When rhombohedral cesium lead fluoride is calculated with r2SCAN, the per-atom electron population of the occupied F(2p) states is 5.7 and the occupied F 2p band center relative to the valence band maximum is -3.24 eV.